{"compound": "AuCaLaSe3", "space_group": "#63", "method": "r²SCAN+rVV10", "elastic constant (C44) [GPa]": 6.5, "elastic constant (C55) [GPa]": 24.8, "elastic constant (C66) [GPa]": 24.6}
{"compound": "Mo2NbW3", "space_group": "#74", "method": "r2SCAN meta-GGA", "elastic constant (C44) [GPa]": 110, "elastic constant (C55) [GPa]": 160, "elastic constant (C66) [GPa]": 114}
{"compound": "Fe2Ir", "space_group": "#12", "method": "r2SCAN meta-GGA", "elastic constant (C46) [GPa]": 2.3}
{"compound": "CaSiF6·2H2O", "space_group": "#14", "method": "r2SCAN meta-GGA", "elastic constant (C44) [GPa]": 30.5, "elastic constant (C55) [GPa]": 23.7, "elastic constant (C66) [GPa]": 17.1, "elastic constant (C15) [GPa]": 1.9, "elastic constant (C25) [GPa]": 2.2, "elastic constant (C35) [GPa]": 4.3}
{"compound": "Au3Ga3Sr", "space_group": "#59", "method": "r2SCAN meta-GGA", "elastic constant (C44) [GPa]": 18.1, "elastic constant (C55) [GPa]": 20.0, "elastic constant (C66) [GPa]": 42.4}
{"compound": "Gd3NbO7", "space_group": "#2", "method": "r2SCAN meta-GGA", "elastic constant (C24) [GPa]": 4.1, "elastic constant (C25) [GPa]": -3.7, "elastic constant (C26) [GPa]": 19.0, "elastic constant (C34) [GPa]": 21.5, "elastic constant (C35) [GPa]": -11.6, "elastic constant (C36) [GPa]": 8.9}
{"compound": "Ag4O5Te", "space_group": "#15", "method": "r2SCAN meta-GGA", "elastic constant (C46) [GPa]": -2.2}
{"compound": "AuS2Sc6Se3", "space_group": "#12", "method": "r2SCAN meta-GGA", "elastic constant (C46) [GPa]": 20.8}
{"compound": "Cl6Cs2NaV", "space_group": "#225", "method": "r²SCAN+U+rVV10", "elastic constant (C11) [GPa]": 51.8, "elastic constant (C12) [GPa]": 14.9, "elastic constant (C44) [GPa]": 15.0}
{"compound": "Ca2RhSi", "space_group": "#160", "method": "r²SCAN+rVV10", "elastic constant (C11) [GPa]": 82.1, "elastic constant (C12) [GPa]": 46.2, "elastic constant (C13) [GPa]": 15.5, "elastic constant (C33) [GPa]": 42.4, "elastic constant (C44) [GPa]": 6.2, "elastic constant (C14) [GPa]": 3.0}
{"compound": "FeH2O10P3", "space_group": "#14", "method": "r²SCAN+U", "elastic constant (C46) [GPa]": -6.9}
{"compound": "BiCaFO2", "space_group": "#11", "method": "r2SCAN meta-GGA", "elastic constant (C46) [GPa]": -16.5}
{"compound": "CCr2Fe", "space_group": "#62", "method": "r2SCAN meta-GGA", "elastic constant (C44) [GPa]": 56.0, "elastic constant (C55) [GPa]": 143, "elastic constant (C66) [GPa]": 146}
{"compound": "CRu3Sc", "space_group": "#221", "method": "r2SCAN meta-GGA", "elastic constant (C11) [GPa]": 508, "elastic constant (C12) [GPa]": 126, "elastic constant (C44) [GPa]": 130}
{"compound": "ZnFe4F12", "space_group": "C2/m", "method": "r²SCAN+U", "elastic constant (C44) [GPa]": 35.2, "elastic constant (C55) [GPa]": 56.6, "elastic constant (C66) [GPa]": 28.8, "elastic constant (C15) [GPa]": -13.6, "elastic constant (C25) [GPa]": 3.0, "elastic constant (C35) [GPa]": -24.1}
{"compound": "Ni3Rh2", "space_group": "#71", "method": "r2SCAN meta-GGA", "elastic constant (C44) [GPa]": 138, "elastic constant (C55) [GPa]": 69.2, "elastic constant (C66) [GPa]": 151}
{"compound": "Mg4Sc", "space_group": "#139", "method": "r2SCAN meta-GGA", "elastic constant (C11) [GPa]": 71.0, "elastic constant (C12) [GPa]": 19.4, "elastic constant (C13) [GPa]": 41.2, "elastic constant (C33) [GPa]": 44.6, "elastic constant (C44) [GPa]": 52.3, "elastic constant (C66) [GPa]": 32.6}
{"compound": "AlCuMg30O32", "space_group": "#123", "method": "r2SCAN meta-GGA", "elastic constant (C11) [GPa]": 299, "elastic constant (C12) [GPa]": 100, "elastic constant (C13) [GPa]": 102, "elastic constant (C33) [GPa]": 300, "elastic constant (C44) [GPa]": 151, "elastic constant (C66) [GPa]": 150}
{"compound": "Sc4GeSiN2", "space_group": "P-6m2", "method": "r2SCAN meta-GGA", "elastic constant (C11) [GPa]": 240, "elastic constant (C12) [GPa]": 68.4, "elastic constant (C13) [GPa]": 78.3, "elastic constant (C33) [GPa]": 268, "elastic constant (C44) [GPa]": 98.7}
{"compound": "Ti2Sn3O10", "space_group": "Cmm2", "method": "r2SCAN meta-GGA", "elastic constant (C44) [GPa]": 99.8, "elastic constant (C55) [GPa]": 114, "elastic constant (C66) [GPa]": 44.0}
{"compound": "CoCuZr", "space_group": "#63", "method": "r2SCAN meta-GGA", "elastic constant (C11) [GPa]": 228, "elastic constant (C12) [GPa]": 131, "elastic constant (C13) [GPa]": 146, "elastic constant (C22) [GPa]": 235, "elastic constant (C23) [GPa]": 122, "elastic constant (C33) [GPa]": 222}
{"compound": "C14H18N4O12Zn", "space_group": "#2", "method": "r²SCAN+rVV10", "elastic constant (C44) [GPa]": 9.2, "elastic constant (C55) [GPa]": 13.5, "elastic constant (C66) [GPa]": 20.8, "elastic constant (C14) [GPa]": 2.2, "elastic constant (C15) [GPa]": 6.2, "elastic constant (C16) [GPa]": -6.1}
{"compound": "Cr3O8", "space_group": "#12", "method": "r²SCAN+U+rVV10", "elastic constant (C44) [GPa]": 29.9, "elastic constant (C55) [GPa]": 33.6, "elastic constant (C66) [GPa]": 34.2, "elastic constant (C15) [GPa]": 5.4, "elastic constant (C25) [GPa]": -8.1, "elastic constant (C35) [GPa]": 6.6}
{"compound": "As4Ca3Ni4", "space_group": "#71", "method": "r2SCAN meta-GGA", "elastic constant (C44) [GPa]": 43.7, "elastic constant (C55) [GPa]": 43.2, "elastic constant (C66) [GPa]": 36.3}
{"compound": "As3PSe2Y6", "space_group": "#12", "method": "r2SCAN meta-GGA", "elastic constant (C44) [GPa]": 83.4, "elastic constant (C55) [GPa]": 49.2, "elastic constant (C66) [GPa]": 45.5, "elastic constant (C15) [GPa]": 17.4, "elastic constant (C25) [GPa]": -9.4, "elastic constant (C35) [GPa]": -7.0}
{"compound": "Ni2PdSe4", "space_group": "#2", "method": "r2SCAN meta-GGA", "elastic constant (C44) [GPa]": 38.2, "elastic constant (C55) [GPa]": 30.0, "elastic constant (C66) [GPa]": 39.5, "elastic constant (C14) [GPa]": -12.6, "elastic constant (C15) [GPa]": 8.3, "elastic constant (C16) [GPa]": 0.4}
{"compound": "CsF4H5I2O6", "space_group": "#14", "method": "r2SCAN meta-GGA", "elastic constant (C46) [GPa]": 0.2}
{"compound": "RhTaTi", "space_group": "#63", "method": "r2SCAN meta-GGA", "elastic constant (C44) [GPa]": 101, "elastic constant (C55) [GPa]": 70.8, "elastic constant (C66) [GPa]": 77.2}
{"compound": "Al3Pt5", "space_group": "#65", "method": "r2SCAN meta-GGA", "elastic constant (C11) [GPa]": 298, "elastic constant (C12) [GPa]": 190, "elastic constant (C13) [GPa]": 172, "elastic constant (C22) [GPa]": 308, "elastic constant (C23) [GPa]": 181, "elastic constant (C33) [GPa]": 319}
{"compound": "FePd2", "space_group": "#164", "method": "r2SCAN meta-GGA", "elastic constant (C11) [GPa]": 267, "elastic constant (C12) [GPa]": 126, "elastic constant (C13) [GPa]": 121, "elastic constant (C33) [GPa]": 314, "elastic constant (C44) [GPa]": 54.8, "elastic constant (C14) [GPa]": -24.7}
{"compound": "AgCoF3", "space_group": "#2", "method": "r²SCAN+U", "elastic constant (C44) [GPa]": 7.6, "elastic constant (C55) [GPa]": 7.6, "elastic constant (C66) [GPa]": 13.9, "elastic constant (C14) [GPa]": 0.3, "elastic constant (C15) [GPa]": 2.1, "elastic constant (C16) [GPa]": -0.4}
{"compound": "Ni5Ga2Al", "space_group": "Cmmm", "method": "r2SCAN meta-GGA", "elastic constant (C44) [GPa]": 98.7, "elastic constant (C55) [GPa]": 106, "elastic constant (C66) [GPa]": 126}